Relaxed structures from a DFT study of interstitial In near the interface of amorphous Al2O3 on amorphous InGaZn4O7

They can include metastable forms and reference structures, such as a clean host or a free molecule. Learned potentials proposed many of the starting structures, and made any amorphous part.

A periodic cell (Al104Ga22In23O310Zn88, charge +3), relaxed in HSE06:
547
Lattice="11 11 0 -11 11 0 0 0 25.5228" pbc="T T T"
O 2.175 11.288 0.012
Al -7.41 12.339 0.002
O -5.514 14.88 0.026
Zn 3.564 15.392 0.02
Zn 0.532 1.34 0.131
Zn 0.559 12.32 0.142
Al 3.619 12.315 0.057
O -2.459 7.753 0.172
O 5.51 14.888 0.163
O -2.467 18.683 0.185
Al -0.345 4.578 0.307
Zn 2.29 6.929 0.281
Al -0.315 15.581 0.302
Zn -0.484 7.89 0.374
Zn -5.91 8.62 0.35
Zn 5.107 8.603 0.378
Ga -4.357 11.517 0.446
Zn 2.246 17.976 0.364
Zn -0.484 18.89 0.368
Ga 6.651 11.457 0.492
In -3.5 16.78 0.484
In -3.459 5.816 0.619
O 6.993 9.678 0.594
O -3.994 9.756 0.59
O -7.782 8.845 0.748
O 3.207 8.803 0.752
Zn -2.358 13.386 1.341
O 2.993 5.596 1.405
O 6.036 7.125 1.444
O -4.986 7.187 1.416
Zn 8.599 13.294 1.39
O 2.989 16.597 1.425
O 3.982 12.787 1.728
O -7.047 12.875 1.659
O -0.581 1.577 1.784
O -0.569 12.574 1.809
O -3.244 15.104 1.878
O -3.256 4.002 2.038
In -5.325 14.222 2.024
O -0.21 4.475 2.099
O 0.815 7.602 2.086
In -3.256 8.437 2.094
In 7.779 8.384 2.126
O -4.181 12.437 2.08
O 6.863 12.354 2.085
O -0.154 15.462 2.112
O 0.928 18.616 2.06
In 5.704 14.189 2.245
Zn 4.468 6.444 2.405
Zn 4.462 17.5 2.369
Zn 1.305 5.691 2.482
Zn 2.315 8.86 2.539
O -2.298 6.624 2.598
Zn -8.584 8.917 2.577
Zn 1.36 16.719 2.569
Zn -0.312 10.916 2.765
Zn 10.792 10.948 2.761
O -2.074 17.728 2.795
O -1.458 20.471 2.865
O -1.521 9.426 2.972
O -9.273 10.677 3.05
Zn 0.294 2.808 3.116
O 1.68 10.657 3.068
Ga 3.101 11.905 3.097
Ga -7.958 12.021 3.054
Zn 0.42 13.763 3.123
O -6.158 15.706 3.219
O 4.854 15.859 3.318
Zn -0.603 7.684 3.49
Zn -0.486 18.795 3.457
In -2.119 4.821 3.63
O -7.215 7.886 3.618
O 3.747 7.857 3.598
Zn -4.708 11.344 3.579
In -1.924 15.788 3.553
O -4.079 9.472 3.668
O 6.986 9.479 3.674
O 2.094 2.468 3.751
O -6.583 11.069 3.812
Zn 6.319 11.684 3.843
O 2.221 13.384 3.828
O 4.446 10.929 3.903
Zn 5.209 9.015 4.233
O 5.536 13.526 4.348
O 1.782 5.437 4.391
Zn -5.764 8.866 4.508
Ga 8.723 10.067 4.507
O 1.922 16.43 4.453
Ga -2.369 10.057 4.629
In 3.435 14.835 4.647
O -0.849 3.375 4.717
O -0.6 14.326 4.717
O -3.423 14.863 4.672
In 3.22 3.879 4.833
O 0.79 8.39 4.848
O -0.764 11.188 4.809
O 10.382 11.193 4.761
Zn -5.25 5.659 4.853
In -5.039 16.009 4.94
O 0.883 19.315 4.852
Zn 2.427 7.255 4.967
O -6.058 13.678 4.991
O -1.138 6.315 5.075
Zn 1.018 10.326 5.084
Zn 2.597 18.269 5.066
Zn -9.9 10.33 5.188
O 7.775 11.515 5.172
O -3.445 4.936 5.308
O -3.548 11.448 5.261
O -1.265 17.038 5.295
O 6.623 6.878 5.443
O -4.674 7.317 5.586
Zn -6.631 11.718 5.68
Zn -1.454 1.643 5.84
In 0.282 4.831 5.766
O -2.166 8.685 5.838
In 0.409 15.82 5.829
O -1.896 19.751 5.756
Ga -2.897 6.851 5.925
Zn 4.356 11.122 5.857
O 4.26 5.377 6.049
Zn -1.165 12.72 5.964
In -4.16 13.447 6.012
Ga -2.676 18.096 5.974
O -8.473 11.302 6.136
O 4.642 15.58 6.109
O 5.159 9.331 6.192
O -6.045 9.705 6.225
O 2.428 11.105 6.186
In 6.415 14.157 6.188
Zn 4.896 7.351 6.471
O 1.826 3.605 6.646
In -0.332 7.934 6.598
O 1.882 14.585 6.722
In -0.119 19.016 6.691
O 2.959 7.736 6.768
O 3.265 18.673 6.83
Zn -4.398 10.567 6.941
Zn 1.585 1.642 7.033
Zn 7.169 11.268 7.014
O 5.382 12.303 6.999
Zn 1.745 12.636 7.048
O -5.41 12.253 7.208
O 8.087 13.154 7.197
Zn -5.647 8.041 7.262
Zn -7.965 9.65 7.314
O -2.54 13.29 7.26
O 0.502 6.131 7.424
O 0.909 20.593 7.422
Zn 2.521 9.517 7.465
O 0.599 17.198 7.471
O -0.247 1.524 7.579
O 0.591 9.415 7.619
O -2.271 6.873 7.735
O -0.058 12.522 7.661
O -4.582 15.216 7.781
O -2.204 18.096 7.806
Zn 4.77 5.084 7.984
Zn 4.683 16.047 7.995
Zn 2.27 6.717 8.228
Zn 5.396 9.162 8.161
O 6.271 14.973 8.181
Zn 2.398 17.794 8.274
O 5.543 7.048 8.42
O -4.222 9.421 8.45
O 7.095 9.982 8.42
Ga 2.023 3.825 8.526
Zn -1.215 2.806 8.632
O -5.405 6.663 8.576
Zn 4.333 12.124 8.617
Ga 2.011 14.804 8.578
Zn -10.834 10.866 8.654
Zn 0.025 10.883 8.702
Zn -6.668 12.188 8.679
Zn -1.154 13.853 8.657
Zn -3.607 16.768 8.712
Zn -3.681 5.604 8.847
O 3.837 10.18 8.808
Zn -3.933 13.617 8.786
O -8.373 13.121 8.872
O 2.68 13.104 8.942
Zn 7.052 13.415 8.937
Zn -0.763 5.698 8.97
O -7.055 10.298 8.96
Zn -0.721 16.754 8.999
O 3.196 5.114 9.073
In -2.558 8.464 9.199
O 3.133 16.11 9.163
O -2.193 4.403 9.319
In 8.423 8.64 9.274
O -2.222 15.524 9.321
O 0.458 4.016 9.434
O 0.423 15.014 9.449
O -1.511 10.183 9.728
O 2.342 7.697 9.838
O 9.661 10.202 9.762
O -5.199 12.595 9.912
O 2.36 18.757 9.877
O 5.695 12.424 10.041
Zn -5.258 10.143 10.059
O 8.612 13.041 10.145
O -2.378 13.126 10.114
O -0.593 7.159 10.236
O -9.74 11.015 10.277
O 1.245 10.981 10.296
O -0.55 18.19 10.278
O -3.441 7.047 10.431
Zn -5.441 7.233 10.426
Zn 5.562 7.29 10.405
O -3.464 18.132 10.371
In -8.093 9.617 10.696
In 2.816 9.56 10.674
Ga -2.469 11.443 10.826
Zn 5.569 10.59 10.892
Ga 8.664 11.378 10.882
Ga 1.048 7.262 11.049
In -8.777 12.724 11.013
In 2.21 12.698 11.037
Ga -2.556 14.75 11.126
Ga 1.089 18.309 11.088
Ga -2.535 3.688 11.162
Zn 3.471 5.136 11.272
O -6.207 8.803 11.254
O 4.747 8.856 11.251
O 6.643 14.947 11.339
O -4.374 14.986 11.334
Zn 3.452 16.158 11.26
Zn 0.45 4.383 11.414
Zn -0.244 10.002 11.427
O 7.341 10.28 11.41
O -3.853 10.442 11.356
Ga -5.546 13.534 11.42
Ga 5.411 13.587 11.45
Zn 0.436 15.415 11.432
O -7.266 14.224 11.492
O 3.701 14.222 11.534
Zn -0.088 21.077 11.479
O 3.682 11.282 11.747
Zn -2.018 17.975 11.747
O -1.358 4.949 11.841
Zn -2.033 6.96 11.78
O -7.42 11.335 11.793
O -1.369 15.989 11.847
O 4.962 6.183 11.928
O 1.706 5.792 12.035
O -6.048 6.133 11.986
O 1.184 8.82 12.011
O 0.733 13.65 12.143
O 1.703 16.807 12.067
O 1.26 19.849 12.073
O 0.761 2.65 12.175
O -1.244 11.451 12.183
O 9.829 11.443 12.274
O -1.593 8.682 12.633
O -1.525 19.642 12.674
Zn -4.516 5.325 12.814
Zn -4.521 16.328 12.801
O -2.535 2.65 12.904
O -2.53 13.702 12.899
Zn 4.743 7.836 13.028
Zn -6.252 7.857 13.008
Zn -3.258 9.624 13.014
O 5.666 12.624 13.127
O -5.326 12.674 13.132
Ga -0.821 12.993 13.124
Ga -0.786 2.026 13.198
Zn 7.891 9.592 13.151
Al -6.818 11.545 13.408
Al 4.146 11.55 13.432
O -2.976 6.251 13.617
O -2.991 17.269 13.615
Zn 0.012 8.596 13.698
Zn 0.077 19.589 13.728
Zn -1.309 5.301 13.812
Zn -1.314 16.325 13.82
O 3 7.556 13.876
O 3.027 18.554 13.908
Al 2.003 6.09 14.059
O -4.626 8.342 14.102
O 6.341 8.345 14.114
O 3.139 12.695 14.142
Ga 7.13 13.431 14.146
Ga -3.864 13.463 14.136
Zn -6.675 14.274 14.109
Zn 4.291 14.282 14.098
Al 2.028 17.098 14.072
Zn 1.609 2.677 14.177
O 2.726 4.444 14.223
O 0.217 6.687 14.214
Zn 1.526 13.742 14.166
O 2.719 15.451 14.244
O -6.742 9.997 14.333
O 4.229 10.01 14.339
O -7.769 12.667 14.26
O -4.815 15.099 14.346
O 6.182 15.065 14.338
O 0.25 17.683 14.27
O -0.479 3.726 14.396
O 0.173 12.272 14.43
O -0.44 14.767 14.397
O 0.231 1.268 14.47
O -3.779 10.663 14.605
O 7.217 10.653 14.631
O 1.238 9.656 14.812
Al 2.848 8.941 14.948
O 1.267 20.655 14.871
Al -3.41 7.335 14.983
Al -8.116 8.948 14.967
Al -3.445 18.323 14.995
Al -5.186 9.774 15.257
Al 5.791 9.773 15.272
Al -10.624 11.011 15.6
Al 0.359 11.016 15.556
O -1.914 7.821 15.833
O -3.194 12.907 15.773
O 7.808 12.891 15.783
O -1.982 18.839 15.86
O 4.324 5.702 16.003
O 1.791 6.018 15.972
Al 0.154 6.736 16.049
O -1.29 10.429 15.958
O 9.717 10.422 15.966
Al -2.871 11.199 15.986
Al 8.133 11.185 16.012
O 4.355 16.678 16.013
O 1.853 17.022 16.024
Al -0.238 3.779 16.117
Al 2.946 4.455 16.149
O 4.572 14.217 16.141
Al -0.239 14.781 16.122
Al -5.118 15.789 16.075
Al 5.906 15.787 16.061
Al 0.218 17.708 16.092
O -4.175 6.383 16.222
O -6.407 14.257 16.17
Al 2.969 15.432 16.164
O -4.219 17.385 16.23
O 1.495 3.262 16.259
O 1.496 14.261 16.268
O -0.908 5.421 16.571
O -7.8 8.423 16.606
O 3.179 8.433 16.583
O -5.66 11.166 16.553
O 5.327 11.168 16.559
O -0.886 16.428 16.598
O -4.596 8.908 16.694
O 6.365 8.906 16.705
O -3.61 4.16 16.973
Al -1.266 8.979 16.973
O -3.602 15.169 16.98
Al -1.273 19.964 16.98
O 0.335 8.212 17.059
O 0.918 11.541 17.052
O -10.114 11.552 17.108
Al -6.159 12.785 17.114
Al 4.841 12.784 17.132
O 0.332 19.198 17.075
O -1.155 2.884 17.249
O -1.153 13.882 17.253
Al 3.507 6.501 17.411
Al 3.508 17.492 17.403
Al 1.614 2.012 17.544
Al -2.456 5.368 17.537
Al 1.615 13.001 17.541
Al -3.042 13.545 17.535
Al 7.96 13.546 17.539
Al -2.44 16.362 17.553
O -3.261 11.032 17.728
O 7.73 11.01 17.742
Al -4.579 7.465 17.794
Al 6.416 7.459 17.795
Al 1.921 8.668 17.825
Al 1.928 19.648 17.837
O 3.048 4.746 17.924
O -7.718 12.531 17.93
O 3.283 12.536 17.946
O 3.086 15.72 17.938
Al 6.077 10.245 17.985
Al -4.91 10.251 17.972
O -4.834 13.345 18.207
O 6.166 13.347 18.212
O -5.978 6.566 18.429
O 5.018 6.556 18.428
O -3.22 6.602 18.559
O 2.413 7.21 18.615
O -3.223 17.595 18.559
O 2.414 18.187 18.624
O -1.531 9.436 18.667
O -1.52 20.434 18.676
O -8.785 10.03 18.842
O 2.214 10.044 18.841
O 1.085 2.957 18.929
O 1.09 13.941 18.932
Al -0.811 3.075 19.099
O -1.841 4.577 19.09
O -5.019 8.826 19.068
O 5.97 8.818 19.073
O -2.214 12.908 19.097
O 8.785 12.898 19.09
Al -0.804 14.075 19.11
O -1.827 15.58 19.105
Al -2.063 11.148 19.24
Al 8.935 11.138 19.248
Al -7.679 11.338 19.238
O -5.919 11.131 19.307
O 5.084 11.132 19.328
Al 3.325 11.346 19.256
Al 2.493 4.2 19.478
Al 2.521 15.18 19.485
Al -5.271 14.104 19.717
Al 5.739 14.097 19.733
O -4.552 4.693 20.05
O 1.115 5.305 20.055
Al -2.827 5.629 20.142
Al -5.809 5.934 20.068
Al 5.177 5.932 20.068
O 0.717 8.415 20.136
Al -1.008 8.51 20.061
O -7.073 14.112 20.077
O 3.942 14.098 20.102
O -4.559 15.696 20.056
O 1.15 16.281 20.073
Al -2.825 16.632 20.143
Al -0.997 19.513 20.071
O 0.728 19.406 20.151
Al 2.003 6.967 20.315
O -0.331 11.247 20.258
O 10.666 11.244 20.266
Al 2.028 17.953 20.331
Al -9.821 10.142 20.416
Al 1.177 10.144 20.413
O -1.676 7 20.463
O -1.688 18.013 20.462
O 3.55 5.585 20.613
Al -5.959 8.643 20.558
Al 5.021 8.649 20.555
O -3.25 10.812 20.556
O 7.753 10.798 20.566
O 3.578 16.57 20.637
Al -4.906 11.343 20.831
O -8.557 11.425 20.78
O 2.437 11.428 20.79
O -0.492 3.025 20.939
Al 6.101 11.339 20.867
O -7.684 8.328 20.971
O 3.294 8.343 20.962
O -0.467 14.017 20.951
O -5.125 13.059 21.136
O -5.143 7.16 21.179
O 5.835 7.163 21.174
O 5.895 13.061 21.155
Al 0.545 4.364 21.397
Al 0.596 15.333 21.414
O -1.486 9.187 21.648
O -5.7 9.989 21.648
Al -0.273 1.423 21.66
O 5.288 9.978 21.66
Al -0.25 12.412 21.667
O -1.474 20.185 21.663
Al -6.786 13.614 21.807
Al 4.236 13.625 21.844
O 2.16 3.759 22.016
O -2.643 5.548 22.012
O 2.209 14.73 22.043
O -2.617 16.538 22.006
O 1.813 6.643 22.118
O 1.844 17.629 22.135
Al -1.983 7.293 22.183
Al -2.604 10.481 22.222
Al 8.396 10.473 22.237
Al -1.976 18.286 22.188
O -10.047 10.063 22.356
O 0.943 10.07 22.352
Al 3.258 5.339 22.466
O -1.761 12.115 22.522
O 9.229 12.11 22.533
Al 3.293 16.329 22.5
Al -8.662 11.312 22.569
Al 2.346 11.313 22.575
Al -8.019 8.06 22.737
Al 2.955 8.07 22.722
O -6.323 15.076 22.748
O -7.06 12.147 22.769
O 3.951 12.143 22.78
O 4.706 15.068 22.821
O 1.051 1.609 22.921
O -0.229 4.817 22.943
O 1.063 12.603 22.949
O -0.185 15.799 22.944
Al 5.948 7.234 23.042
O -3.371 7.928 23.008
O 7.625 7.915 23.007
O -4.165 11.32 23.005
O 6.828 11.308 22.994
O 4.187 6.829 23.139
Al -5.024 7.21 23.065
O -6.783 6.823 23.157
Al -2.059 4.577 23.316
O -0.582 7.492 23.279
O -3.437 14.372 23.341
Al -2.002 15.547 23.276
O -0.567 18.476 23.277
Al -0.391 20.298 23.349
Al -0.395 9.31 23.354
Al -5.939 10.568 23.366
Al 5.057 10.561 23.381
O 7.549 14.37 23.394
O -7.74 9.839 23.474
O 3.248 9.841 23.48
Al -3.1 12.657 23.521
Al 7.886 12.65 23.538
Al 0.798 6.349 23.626
Al 0.831 17.346 23.64
Al 1.614 3.26 23.734
Al 1.657 14.252 23.771
O -2.046 9.946 23.894
O 8.949 9.918 23.908
Al -4.97 15.201 23.868
Al 6.035 15.203 23.99
O 2.265 5.094 24.055
O 5.75 8.848 24.09
O -5.234 8.873 24.088
O 2.285 16.073 24.078
O -4.511 16.862 24.128
O -4.477 5.868 24.198
O 1.917 7.867 24.195
O 1.943 18.855 24.211
Al -3.311 8.891 24.543
Al 7.685 8.859 24.552
O -8.028 13.728 24.741
O 2.999 13.711 24.803
Al -8.885 9.561 24.98
Al 2.115 9.558 24.986
O -1.907 15.731 25.05
O 0.362 3.169 25.061
O -1.947 4.753 25.097
O 0.291 9.54 25.068
O -5.962 11.422 25.066
O 5.045 11.383 25.086
O 0.389 14.154 25.091
O 0.292 20.521 25.062
O -2.991 12.507 25.256
O 8.001 12.454 25.26
O 0.35 6.135 25.41
O 0.352 17.141 25.416
Zn 3.531 4.395 25.491
O -8.847 11.309 25.488
